Within PBEsol, a Mo-for-Hf substitution (Mo_Hf) (12-fold site) in tetragonal Hf₅Te₄ (space group #87) (1 of 15 replaced) is found to have a DOS near EF (about ±0.4 eV) of 0.494 states/eV per atom.